Calculated properties

Q: What does RPBE give for Cu diffusion along the coincidence interface of Ru(0001) with Si-terminated 3C-SiC(111) (4:3 coincidence cell, rotation angle 30°, SiC strained by 1.4% and 1.4%) (remark: the same calculation in r2SCAN missed its lab check; an idealized interface; metastable, as the host can rebuild around the defect)?
A: The energy of the Cu interstitial or interstitialcy above the most stable state of Cu there is 2.72 eV.